Simulation summary

Mn2CdZnO4 in I-42m by DFT (LDA) (remark: not the ground state) → magnetization M 1.23 μ_B/atom
BaRhIrGa2 in I-4m2 by DFT-HSE06 (remark: doubtful: it includes the strain energy of another functional's geometry) → formation energy from the elements -0.70 eV/atom
Sr2Ca2Mg2Sb3As in Cm by DFT-PBEsol → incompressibility 36 GPa
Nb6PtAu in Pm-3 by DFT-r2SCAN → density of states N(E) averaged over approximately EF ± 0.4 eV 1.049 states/eV per atom, G_VRH 82.75 GPa, polycrystalline Young's modulus (Hill) 219.1 GPa, ω_max(Γ) of the simulation cell 266.4 1/cm, mixing energy relative to Nb3Pt and Nb3Au in the Pm-3n structure -3.522 meV/atom, Poisson's ratio from the Hill-averaged bulk and shear moduli 0.324
Hf3TiRh2 in P4mm by mBEEF → density of states N(E) averaged over approximately EF ± 0.4 eV 0.691 states/eV per atom
Cu2SiS2Te in Imm2, at a pressure of 16 GPa by DFT (LDA) → calculated minimum vertical band gap 0.944 eV
MnNiPdO6 in P312 by DFT (LDA) → largest atomic spin magnetic moment 2.351 μ_B
MgCN2 in P63/mmc, +6.75% shear strain between [1-100] and [0001] by DFT-r2SCAN → strain-induced change in total energy 1.091 meV/atom, shear stress σs 0.655 GPa